DFT results

Within r2SCAN+rVV10, the reaction O-[C3H9Si]* + LaCp3 → O-La(C5H5)2* + [C3H9Si]C5H5 (LaCp3 = tris(cyclopentadienyl)lanthanum) at a full inhibitor layer of (dimethylamino)trimethylsilane (bound by SiMe3(NMe2) + H* → SiC3H9* + C2H7N; 2.5 per nm²) on amorphous HfO2 with 6.7 OH per nm² (1.19 nm² cell) (remark: not checked against measurements; one patch of a glass that a learned potential made) is found to have a TS energy relative to separated reactants of 2.10 eV, an activation barrier relative to the adsorbed state of 3.23 eV, a reaction energy from the separated reactants to the adsorbed products of 0.56 eV and an E(separated products) − E(separated reactants) of 0.53 eV.
Within rev-vdW-DF2//r2SCAN+rVV10, the reaction CCTBA → Co2(CO)5(C6H10)* + CO* (CCTBA = dicobalt hexacarbonyl tert-butylacetylene) at a full inhibitor layer of butanethiol (bound by BuSH → C4H9S* + ½ H2; 5.6 per nm²) on clean TiN(100) surface (1.78 nm² supercell) (remark: not checked against measurements; from a constrained structure, not a true saddle; the reference layer relaxed to a lower form) is found to have a TS energy relative to separated reactants of 6.45 eV and a ΔE_TS = E_TS(with inhibitor) − E_TS(without inhibitor), best site on each surface of 7.85 eV.
Within rev-vdW-DF2//r2SCAN+rVV10, the reaction Ru(tmm)(CO)3 → C7H5O3Ru* + H* (by C-H scission; Ru(tmm)(CO)3 = tricarbonyl(trimethylenemethane)ruthenium) at a full inhibitor layer of acetone (bound by acetone → C3H5O* + ½ H2; 4.4 per nm²) on bare Ru(0001) slab (1.57 nm² supercell) (remark: not checked against measurements; an unconfirmed saddle; the inhibitors move aside, over an unknown barrier) is found to have a TS energy relative to separated reactants of 0.85 eV, an activation barrier relative to the adsorbed state of 1.46 eV and a ΔE_TS = E_TS(with inhibitor) − E_TS(without inhibitor), best site on each surface of 3.89 eV.
The reaction Hf(NO3)4 → HfN4O12* (with its ring open) at a full inhibitor layer of acetic acid (bound by AcOH → C2H3O2* + ½ H2; 7.4 per nm²) on bare W(110) slab (1.48 nm² supercell) was studied in optB88-vdW//r2SCAN+rVV10 (remark: not checked against measurements; its electronic state is in doubt; other bonds change too; the inhibitors move aside, over an unknown barrier; the top may be a constrained point on the way into the layer), where its TS energy relative to separated reactants equals 0.67 eV.